Simulation summary

Calculations on Co1 Ge2 Ni1 Pd2 Si2 in Pm (2 + 2 superlattice) with DFT (PBEsol) yield a mean distance from Ni to its 10 nearest neighbours of 2.608 Å and a mean distance from Co to its 10 nearest neighbours of 2.578 Å. With DFT (PBEsol), we obtain for Ge1 Ni2 Pt2 Si3 in Pm (1 + 1 superlattice) a mean distance from Ni to its 10 nearest neighbours of 2.559 Å and a mean distance from Pt to its 10 nearest neighbours of 2.622 Å. Calculations on Co2 Ge1 Ni1 Pd1 Si3 in Pm (2 + 2 superlattice) with DFT (PBEsol) yield a mean distance from Ni to its 10 nearest neighbours of 2.541 Å and a mean distance from Pd to its 10 nearest neighbours of 2.607 Å.